r²SCAN predicts that tetragonal RhPd<sub>2</sub>Bi in P4/mmm has a resistivity times mean free path along worst axis of 27.9 ×10⁻¹⁶ Ω m².

r²SCAN predicts that orthorhombic Ni<sub>2</sub>CoTe<sub>2</sub> in Ibam has a resistivity times mean free path along worst axis of 21.9 ×10⁻¹⁶ Ω m².

r²SCAN gives tetragonal NiPt in I4/mmm a resistivity times mean free path along worst axis of 9.56 ×10⁻¹⁶ Ω m² and a spin polarisation of current of -2 %.

r²SCAN gives monoclinic CoIr<sub>3</sub> in C2/m a resistivity times mean free path along worst axis of 14.6 ×10⁻¹⁶ Ω m².

r²SCAN+U gives Mn3OF5 in P1 a resistivity times mean free path along worst axis of 224 ×10⁻¹⁶ Ω m² and a spin polarisation of current of 100 %.

r²SCAN gives Mg2Pd3Ga9 in C2/c a resistivity times mean free path along worst axis of 23.8 ×10⁻¹⁶ Ω m².

r²SCAN gives BaMg9Al2 in I41/amd a resistivity times mean free path along worst axis of 30.9 ×10⁻¹⁶ Ω m².

r²SCAN gives monoclinic Y<sub>2</sub>Pd<sub>2</sub>Ag<sub>3</sub> in C2/m a resistivity times mean free path along worst axis of 25.0 ×10⁻¹⁶ Ω m².